Computed values

Calculations on the etch step (*O)3Si(OCH3) + H2O(g) → (*O)3Si(OH) + CH3OH(g) (H2O replacing OCH3) on α-cristobalite SiO2(101) with 4.9 single silanols per nm² (1.63 nm² cell) with r²SCAN+rVV10 yield a slab HOMO energy vs. vacuum before the reaction step of -7.68 eV, an energy of the lowest unoccupied state of the initial slab, referenced to vacuum of -1.42 eV and a dipole change Δμ per cell along the outward surface normal (TS minus starting surface) of 0.35 e Å.

With r²SCAN+rVV10, we obtain for the etch step (*Si)2(*SiH)SiH + HCl(g) → (*Si)(*SiH)SiHCl + *SiH (HCl breaking the Si-Si back bond; biaxially strained by -2%) on dimerized Si(100)-(2×1) with one terminal Si-H bond per dimer atom (lateral cell size: 1.14 nm²) (remark: its k-points omit Γ, so the gap may be too wide) a slab HOMO energy vs. vacuum before the reaction step of -5.05 eV, an energy of the lowest unoccupied state of the initial slab, referenced to vacuum of -3.39 eV, a vacuum-aligned highest occupied level of the product slab, free of gaseous products of -5.28 eV and a vacuum-aligned lowest unoccupied level of the product slab, free of gaseous products of -3.63 eV.